Simulation summary

Task: estimate the PET-MAD-S 1.6 (machine-learned potential) result for Tl5F3Br2 in C2/m.
Answer: E_f -1.5 eV/atom

Q: What does PET-MAD-S 1.6 (machine-learned potential) give for CsKMgPb in P21/m?
A: The E_f is -0.2 eV/atom.

Q: What does DFT (PBEsol) give for Ta2MoCo in P4/mmm?
A: The E_f is -0.2 eV/atom.

Q: What does vdW-DF-C09 give for ZrTaNbMoS8 in Pmm2 (remark: doubtful: it includes the strain energy of another functional's geometry)?
A: The E_f is -1.4 eV/atom.

Task: estimate the HSE06 hybrid DFT result for Fe3Ga2Si4 in Cmcm (remark: doubtful: it includes the strain energy of another functional's geometry).
Answer: E_f 0.1 eV/atom

Q: What does HSE06 hybrid DFT give for Hf4Zr2FeAs2 in Amm2?
A: The E_f is -0.5 eV/atom.

Task: estimate the r2SCAN+SOC result for Y2IrIn in P4/mmm (remark: doubtful: it includes the strain energy of another functional's geometry).
Answer: E_f -0.8 eV/atom

Task: estimate the DFT-LDA result for Rb2Se5 in C2/m (remark: doubtful: it includes the strain energy of another functional's geometry).
Answer: E_f -0.6 eV/atom

Task: estimate the PET-OMat-S (machine-learned potential) result for CaCoNiGe2 in I-4m2.
Answer: E_f -0.5 eV/atom

Q: What does SevenNet-l3i5+D3(BJ) (machine-learned potential) give for a two-dimensional crystal of InGeS3 in P-31m (1 layer)?
A: The E_f is -0.5 eV/atom.

Q: What does HSE06 hybrid DFT give for La2Bi2O4TeSe in Pm?
A: The E_f is -2.0 eV/atom.

Task: estimate the r2SCAN meta-GGA result for Li2HCl in R-3m.
Answer: E_f -1.2 eV/atom

Q: What does PET-OMat-S (machine-learned potential) give for TaNb3C2N2 in P-6m2?
A: The E_f is -0.8 eV/atom.

Task: estimate the r2SCAN meta-GGA result for BaCu2HfSe4 in I222.
Answer: E_f -1.2 eV/atom

Task: estimate the r2SCAN+SOC result for TiTa2Mo in Immm.
Answer: E_f -0.1 eV/atom

Task: estimate the DFT (PBEsol) result for SrLaSi4 in I-4m2.
Answer: E_f -0.6 eV/atom

Task: estimate the PET-OMAD-S (machine-learned potential) result for Sn6Te4Se in C2.
Answer: E_f -0.2 eV/atom

Task: estimate the rVV10 result for yttrium indium oxide in P63cm (remark: doubtful: it includes the strain energy of another functional's geometry).
Answer: E_f -2.8 eV/atom

Task: estimate the r2SCAN+rVV10 result for LaTa2Fe3 in P4/mmm (remark: doubtful: a missing or small moment may come from starting with too little spin, or none).
Answer: E_f 0.2 eV/atom

Task: estimate the DFT (PBEsol) result for CaCu4Zn2 in I4/mmm.
Answer: E_f -0.1 eV/atom

Q: What does vdW-DF-C09 give for Zr4CoAg in P4/mmm (remark: doubtful: it includes the strain energy of another functional's geometry)?
A: The E_f is -0.2 eV/atom.

Q: What does MS-B86bl give for Hf6C3N2O in C2/m (remark: doubtful: it includes the strain energy of another functional's geometry)?
A: The E_f is -1.5 eV/atom.

Q: What does PET-MAD-S 1.6 (machine-learned potential) give for Ti3VAl2C2 in P-3m1?
A: The E_f is -0.8 eV/atom.

Q: What does PET-MAD-S 1.6 (machine-learned potential) give for ordered KHf0.25Ti0.75S2 in R-3m?
A: The E_f is -1.6 eV/atom.

Q: What does r2SCAN meta-GGA give for NiCu6 in C2/m (remark: doubtful: it includes the strain energy of another functional's geometry)?
A: The E_f is 0.0 eV/atom.

Task: estimate the DFT (PBEsol) result for tellurium dioxide in Fdd2 (remark: doubtful: it relaxed to a cell whose proportions differ from the given one's by over 8%).
Answer: E_f -1.0 eV/atom
When TeO2 (P41212) is measured, the formation enthalpy is -77.69 kcal/mol (298 K).

Q: What does MACE-MPA-0+D3(BJ) (machine-learned potential) give for B-tantalum pentoxide in C2/c?
A: The E_f is -3.0 eV/atom.
As measured, Ta2O5 (phase not stated) has a formation enthalpy of -2100 kJ/mol (298 K).

Q: What does r2SCAN meta-GGA give for Ra2ScSbO6 in Fm-3m?
A: The E_f is -2.9 eV/atom.

Task: estimate the AM05 result for Sc4P3Te in P63/mmc.
Answer: E_f -1.5 eV/atom

Task: estimate the MACE-MPA-0 (machine-learned potential) result for Ta5Nb6Pd in Immm.
Answer: E_f -0.1 eV/atom

Task: estimate the optB88-vdW result for La3IrPt in C2/m (remark: doubtful: it includes the strain energy of another functional's geometry).
Answer: E_f -0.8 eV/atom

Task: estimate the PET-OMat-S (machine-learned potential) result for Ti3Rh3Pt3Cu2Pd in P-1.
Answer: E_f -0.7 eV/atom